Calculated properties

hybrid DFT (HSE06) gives Hf3VC4 in Pm-3m a density of states within about 0.4 eV of the Fermi level of 0.244 states/eV per atom.
HSEsol gives Cd2CoAs2O8 in P-1 a calculated band gap of 2.48 eV.
hybrid DFT (HSE06) gives neutral Ti on the Ta site in Hf2TiTaN in P4/mmm (30-atom supercell, elemental reference states) (remark: doubtful: it includes the strain energy of another functional's geometry) a formation energy of -0.04 eV.
hybrid DFT (HSE06) gives the (010) surface plane of MgY3Pd2CuAl2 in Amm2 (6.2 Å slab) a calculated band gap of 0.00 eV.
DFT-PBEsol gives B4CO4 in I-4 an elastic Debye temperature of 1427 K.
DFT (r2SCAN) predicts that ZrSnO4 in C2/c has a formation energy of -2.74 eV/atom.
PET-OMat-S+D3(BJ) (machine-learned potential) gives a Ge atom occupying a Bi lattice site (site 1 of 3) in Bi3InSe6 in Cm (1 out of 9) a substitution energy of 0.49 eV.
DFT (r2SCAN) predicts that the (10-10) surface plane of Hf2Mn3Fe in P63/mmc (8.3 Å slab) (remark: doubtful) has a density of states within about 0.2 eV of the Fermi level of 0.798 states/eV per atom, a spin polarisation near the Fermi level of -5.76 % and a largest spin moment on one atom of 3.875 μB.